Simulation summary

At the DFT-r2SCAN level, DyV2Ga4 (space group I4/mmm) shows a mass density of 7.81 g/cm³, a formation energy with respect to competing phases of -16 meV per atom and a total density of states (TDOS) at EF of 0.52 per eV per atom.
At the DFT-r2SCAN level, Na7O2Cl3 (space group I4/mmm) shows a mass density of 2.19 g/cm³, a formation energy with respect to competing phases of 13 meV per atom and a cohesive energy Ec of 3.14 eV/atom.
According to DFT-r2SCAN, C2 Co1 Li2 O6 (space group #43) has a mass density of 2.71 g/cm³, a formation energy with respect to competing phases of 39 meV per atom and a cohesive energy Ec of 5.34 eV/atom.
At the DFT-r2SCAN level, Mn3Al9Si (manganese aluminum silicide) (space group #194) shows a mass density of 3.91 g/cm³, a formation energy with respect to competing phases of -19 meV per atom, a cohesive energy Ec of 3.83 eV/atom and a total density of states (TDOS) at EF of 0.38 per eV per atom.
According to DFT-r2SCAN, LaCdAl intermetallic (space group #12) has a mass density of 5.98 g/cm³, a formation energy with respect to competing phases of 9 meV per atom and a total density of states (TDOS) at EF of 0.47 per eV per atom.
According to r²SCANh, BaPd3P2 (barium palladium phosphide) (space group #12) has a mass density of 7.38 g/cm³ and a formation energy with respect to competing phases of 67 meV per atom.
According to DFT-r2SCAN, NiCrO4 (space group Cmcm) has a mass density of 4.27 g/cm³, a formation energy with respect to competing phases of -91 meV per atom and a cohesive energy Ec of 4.90 eV/atom.
At the DFT-r2SCAN level, GdTaC2 (space group R-3m) shows a mass density of 11.24 g/cm³, a formation energy with respect to competing phases of -4 meV per atom, a cohesive energy Ec of 7.34 eV/atom and a total density of states (TDOS) at EF of 0.15 per eV per atom.